formula	symmetry	method	remark	result	measured
MgAg(100)/AgIn5Se8(001)	-	r2SCAN+rVV10 with HSE06 band edges	this method failed a lab check: a barrier's change between two metals on one substrate	Φ_Bn 0.37 eV; Φ_Bp 0.82 eV	-
IrSn on Si(110)	-	DFT (r2SCAN)	-	γ_int -0.45 J m-2	-
TaV2/diamond(111) Schottky junction	-	DFT (r2SCAN)	-	γ_int 2.01 J m-2	-
TaN/GaAs(110) Schottky junction	-	r2SCAN with HSE06 band edges	this method failed a lab check: a barrier's change between two contacts on one III–V crystal; this method failed a lab check: a barrier's change between two nitrides or other such compounds on Si or Ge	Φ_Bn 0.76 eV; Φ_Bp 0.47 eV	-
AgInS2(110) with a ZnSnAs2(110) overlayer	-	r2SCAN+rVV10 with dielectric-dependent hybrid r2SCAN band edges	not checked against measurements	valence band offset of ZnSnAs2 with respect to AgInS2 1.09 eV; conduction band offset of ZnSnAs2 with respect to AgInS2 -0.04 eV	-
SiC	No. 216	DFT (r2SCAN)	a coarse k-mesh leaves it low	relative permittivity (electronic part) 6.5	electronic permittivity = 6.52 (3C)
cubic ZrO2(110) (distorted by relaxation) deposited on Nb(110)	-	r2SCAN+rVV10	this method missed its lab check	film electronic permittivity (out-of-plane) 5.03	-
AlN(11-20) deposited on Ti(10-10), which rearranged	-	r2SCAN+rVV10	this method missed its lab check	film electronic permittivity (out-of-plane) 4.19	-
film of amorphous P0.6Hf0.4O2.3 on 4H-SiC	-	dielectric-dependent PBE0	a learned potential made the glass	calculated forbidden gap width of the dielectric 8.503 eV	-
InP3/diamond(111) Schottky junction	-	DFT (r2SCAN)	-	γ_int 3.08 J m-2	-
LaB6(111) deposited on BaCO3(100)	-	r2SCAN+rVV10	this method failed a lab check: work of separation	separation work 0.58 J m-2	-
PdCoO2(01-12)/MgGeP2(101)	-	r2SCAN+rVV10 with HSE06 band edges	this method failed a lab check: a barrier's change between two metals on one substrate	Φ_Bn 1.37 eV; Φ_Bp 0.72 eV	-